DFT results

Calculations on WNi₅Rh₂ (C2/m) with r2SCAN yield a resistivity times mean free path along worst axis of 21.7 ×10⁻¹⁶ Ω m². With r2SCAN, we obtain for Fe₂Ni₇ (P6̄2m) a resistivity times mean free path along worst axis of 14.2 ×10⁻¹⁶ Ω m² and a spin polarisation of current of 64 %. Calculations on La₂PtCuSn₄ (Amm2) with r2SCAN yield a resistivity times mean free path along worst axis of 45.8 ×10⁻¹⁶ Ω m². With r2SCAN, we obtain for BaRhSn₂Ge (I4mm) a resistivity times mean free path along worst axis of 25.3 ×10⁻¹⁶ Ω m².